Simulation summary

palladium(111) [Fm-3m] on a calcium oxide (100) [Fm-3m] substrate was studied in r2SCAN+rVV10, where its shortest interfacial contact distance equals 2.27 Å and its dipole-induced potential shift at the interface equals 2.48 eV.
Within r2SCAN+rVV10, yttrium sesquicarbide (100) [I-43d] on a zinc sulfide (100) [F-43m] substrate (remark: this method failed a lab check: work of separation) is found to have a work of separation of 1.80 J/m2.
Within DFT-r2SCAN, Hf4C3N (space group R-3m) is found to have a B_0 of 252 GPa.
P-3m1 Sc2C(01-11) on Fm-3m LiCl(100) was studied in r2SCAN+rVV10, where its shortest interfacial contact distance equals 2.10 Å and its dipole-induced potential shift at the interface equals 0.579 eV.
Within r2SCAN+rVV10, Fm-3m Pt(111) on P21/m PbTi3O7(001) (remark: this method failed a lab check: work of separation) is found to have a work of separation of 1.28 J/m2.
Within DFT-r2SCAN, A-type yttria is found to have an epitaxial strain on silicon (111) at the optimal symmetry-conserving lattice match of 5.3 %, a smallest commensurate supercell area on Si(111) with at most 2% strain of 154 Å², a misfit strain for the best simple symmetry-preserving match to Si(111) of 5.3 % and an ε_misfit on Si(111) (best simple lattice match) of 5.3 %.
The (021) surface of Co3Ni (space group Pmma) was studied in DFT-r2SCAN, where its WF equals 4.77 eV.
W2Mo2Re (space group I4/mmm) (partner: MgO(001)) was studied in r2SCAN+rVV10, where its W_adh with MgO(001) (DFT, r²SCAN+rVV10) equals 2.86 J/m2.
Within r2SCAN+rVV10, potassium bromide (100) [Fm-3m] on a cadmium selenide (11-20) [P63mc] substrate is found to have a work of separation of 0.201 J/m2, a shortest interfacial contact distance of 2.83 Å and a dipole-induced potential shift at the interface of -0.794 eV.
Fm-3m CaF2(110) on I-42d ZnSnP2(100), fit 2 was studied in r2SCAN+rVV10 with HSE06 band edges, where its VBO (CaF2 − ZnSnP2) equals -3.19 eV and its CBO (CaF2 − ZnSnP2) equals 4.59 eV.
In0.4375Ga0.5625As0.375Sb0.625/In0.25Al0.75As, coherently strained to (001)-oriented In0.625Al0.375As was studied in HSE06 + SOC, where its CBO (In0.25Al0.75As − In0.4375Ga0.5625As0.375Sb0.625) equals 0.444 eV, its VBO (In0.4375Ga0.5625As0.375Sb0.625 − In0.25Al0.75As) equals 0.912 eV, its calculated energy gap of In0.4375Ga0.5625As0.375Sb0.625 equals 0.328 eV and its calculated energy gap of In0.25Al0.75As equals 1.68 eV.
Within r2SCAN+rVV10 with HSE06 band edges, the Si3Ge(112) [P-4m2] [diamond structure (110)]/magnesium silicon nitride (010) [Pna21] interface is found to have a VBO (Si3Ge − MgSiN2) of 2.76 eV and a CBO (Si3Ge − MgSiN2) of -2.01 eV.
Ba(BF4)2 (barium tetrafluoroborate) (space group P-4n2) was studied in G0W0@r2SCAN (with r2SCAN's spin-orbit coupling added), where its calculated E_g^dir (G0W0+SOC) equals 13.36 eV and its calculated energy difference between the lowest direct and fundamental quasiparticle gaps (G₀W₀ including spin–orbit coupling) equals 0.03 eV.
The (113) surface of TiIr5Si (space group P4/mmm) was studied in DFT-r2SCAN, where its WF equals 5.02 eV.
Pm-3m BaNbO3(110) on R-3c AlF3(11-20) was studied in r2SCAN+rVV10, where its shortest interfacial contact distance equals 1.73 Å and its dipole-induced potential shift at the interface equals -2.47 eV.
Within DFT-r2SCAN, In3ZrSn3O12 (space group P1) (spin-unpolarized) is found to have a crystal density of 6.94 g cm⁻³, a crystal binding energy relative to isolated atoms of 5.03 eV atom⁻¹ and a density of states at the Fermi energy of 0.092 per eV per atom.
a chromium aluminum carbide (0001) [P63/mmc] contact to zinc sulfide (111)B [F-43m], coincidence cell 2 was studied in r2SCAN+rVV10 with HSE06 band edges (remark: this method failed a lab check: a barrier's change between two metals on one substrate), where its n-type SBH equals 1.16 eV and its p-type SBH equals 2.24 eV.
Within r2SCAN+rVV10 with HSE06 band edges, the magnesium iodide (0001) [P-3m1]/SrCuAs(11-20) [P63/mmc] interface is found to have a VBO (MgI2 − SrCuAs) of -3.75 eV and a CBO (MgI2 − SrCuAs) of -0.136 eV.
Within DFT-r2SCAN, the (100) surface of B1 hafnium mononitride is found to have an E_surf of 1.67 J/m2.
the cuprous oxide (111) [Pn-3m]/hafnium disulfide (0001) [P-3m1] interface was studied in r2SCAN+rVV10 with HSE06 band edges, where its VBO (Cu2O − HfS2) equals 0.880 eV and its CBO (Cu2O − HfS2) equals 0.986 eV.
aluminum phosphide (110) [F-43m] on a copper gallium sulfide (110) [I-42d] substrate was studied in r2SCAN+rVV10, where its work of separation equals 1.89 J/m2, its shortest interfacial contact distance equals 2.23 Å and its dipole-induced potential shift at the interface equals -0.0602 eV.
dirhodium phosphide (100) [Fm-3m] on a sodium chloride (100) [Fm-3m] substrate, coincidence cell 2 was studied in r2SCAN+rVV10, where its shortest interfacial contact distance equals 2.56 Å and its dipole-induced potential shift at the interface equals 2.03 eV.
an YNi2(100) [Fd-3m] contact to lithium chloride (100) [Fm-3m] was studied in r2SCAN+rVV10 with HSE06 band edges (remark: this method failed a lab check: a barrier's change between two metals on one substrate), where its n-type SBH equals 3.21 eV and its p-type SBH equals 4.68 eV.
Within r2SCAN+rVV10, a nickel(111)/niobium pentoxide (110) stack (remark: this method failed a lab check: a work of adhesion's change between two substrates) is found to have a work of separation of 1.36 J/m2, a work of adhesion W_ad (at most 2γ_metal) of 1.36 J/m2 and a Young contact angle θ_Y of 117 deg.
the alumina(0001) [R-3c]/calcium oxide (100) [Fm-3m] interface was studied in r2SCAN+rVV10 with HSE06 band edges, where its VBO (Al2O3 − CaO) equals -2.06 eV and its CBO (Al2O3 − CaO) equals 0.821 eV.
silicon(111) [Fd-3m] on a praseodymium(III) oxide (0001) [P-3m1] substrate was studied in r2SCAN+rVV10, where its shortest interfacial contact distance equals 1.70 Å.
Within r2SCAN+rVV10 with HSE06 band edges, PtS2 on MoTe2 (remark: this method failed a lab check: barrier for holes) is found to have a VBO (MoTe2 − PtS2) of 1.67 eV.
Within r2SCAN+rVV10, Co2FeAl(110) [Fm-3m] on a calcium fluoride (110) [Fm-3m] substrate, coincidence cell 2 (remark: this method failed a lab check: work of separation) is found to have a work of separation of 0.853 J/m2.
terbium arsenide (100) [Fm-3m] on a lead sesquioxide (10-1) [P21/c] substrate was studied in r2SCAN+rVV10 (remark: this method failed a lab check: work of separation), where its work of separation equals 1.76 J/m2.
BiInHf2O8 (space group P2) was studied in DFT-r2SCAN, where its shear modulus equals 65 GPa and its modulus of elasticity in tension equals 171 GPa.
an AuSn(10-11) [P63/mmc] contact to tin dioxide (110) [P42/mnm] was studied in r2SCAN+rVV10 with HSE06 band edges (remark: this method failed a lab check: a barrier's change between two metals on one substrate), where its n-type SBH equals -0.263 eV and its p-type SBH equals 3.12 eV.
Within r2SCAN+rVV10, niobium nitride (10-10) [P-6m2] on a tantalum hemicarbide (01-11) [P-3m1] substrate is found to have a work of separation of 3.62 J/m2, a shortest interfacial contact distance of 2.04 Å and a contact potential difference V_CPD of 0.926 eV.